crystal	symmetry	case	functional	remark	electron mobility in the photodiode [cm2/V·s]	photodiode hole mobility μ$_{h}$ [cm2/V·s]
CaAs$_{2}$O$_{6}$	P$\bar{3}$1m	wavelength: 200, thickness: 2000, diameter: 80, bias: 5, gap: HSE06, bands: semilocal	AMSET (on r2SCAN's bands)	-	64.3	3.0
NaZn2InTe4	I-42m	wavelength: 470, thickness: 400, diameter: 20, bias: 0.8, gap: HSE06, bands: semilocal	AMSET (on r2SCAN's bands)	-	334.9	25.9
K$_{2}$Sn$_{2}$O$_{3}$	R32	wavelength: 580, thickness: 600, diameter: 10, bias: 0.5, gap: HSE06, bands: semilocal	AMSET (on r2SCAN's bands)	without piezoelectric scattering	50.9	87.6
LaIn(BO3)2	R-3	wavelength: 193, thickness: 1200, diameter: 40, bias: 3, gap: HSE06, bands: semilocal	AMSET (on r2SCAN's bands)	-	10.3	1.4
CuBS$_{2}$	Pna2$_{1}$	wavelength: 355, thickness: 2000, diameter: 80, bias: 5, gap: HSE06, bands: semilocal	AMSET (on r2SCAN's bands)	-	150.0	274.7
In2Al3BiSb4	R3m	wavelength: 940, thickness: 800, diameter: 10, bias: 2.8, gap: HSE06, bands: hse06	AMSET (on HSE06's bands)	-	2689.6	1119.6
HgCd(CO3)2	R-3	wavelength: 248, thickness: 2000, diameter: 50, bias: 3, gap: HSE06, bands: semilocal	AMSET (on r2SCAN's bands)	-	8.5	1.7
HgAl2SiSb4	I-4	wavelength: 940, thickness: 600, diameter: 5, bias: 1.2, gap: HSE06, bands: hse06	AMSET (on HSE06's bands)	-	899.4	424.6
Y$_{2}$GaSbO$_{7}$	Imma	wavelength: 248, thickness: 2000, diameter: 50, bias: 3, gap: HSE06, bands: semilocal, shift: 0.22	AMSET (on r2SCAN's bands)	with an input set by hand	62.0	7.8
TlMg2SbO6	R3	wavelength: 266, thickness: 1000, diameter: 30, bias: 2, gap: HSE06, bands: semilocal	AMSET (on r2SCAN's bands)	-	118.3	3.5
CsZnInAs$_{2}$	C2/m	-	AMSET (on HSE06's bands)	-	55.6	26.2
magnesium tin nitride	P2$_{1}$/c	wavelength: 470, thickness: 500, diameter: 20, bias: 1.2, gap: HSE06, bands: semilocal	AMSET (on r2SCAN's bands)	-	1170.7	50.9
Ga$_{5}$P$_{3}$Se$_{3}$	Pmc2$_{1}$	wavelength: 430, thickness: 400, diameter: 20, bias: 0.8, gap: HSE06, bands: semilocal, shift: 0.07	AMSET (on r2SCAN's bands)	with an input set by hand	207.2	39.3
ZnIrSbSeS	Pca2$_{1}$	wavelength: 430, thickness: 500, diameter: 20, bias: 1.2, gap: HSE06, bands: semilocal	AMSET (on r2SCAN's bands)	-	19.8	13.1
GeTe$_{2}$O$_{8}$	Cc	wavelength: 266, thickness: 1200, diameter: 40, bias: 3, gap: HSE06, bands: semilocal	AMSET (on r2SCAN's bands)	-	60.9	3.2
trigonal yttrium oxysulfide	-	wavelength: 266, thickness: 1000, diameter: 30, bias: 2, gap: HSE06, bands: semilocal	AMSET (on r2SCAN's bands)	-	47.6	16.2
rhombohedral germanium selenide	-	wavelength: 940, thickness: 800, diameter: 10, bias: 2.8, gap: HSE06, bands: hse06	AMSET (on HSE06's bands)	-	228.8	141.0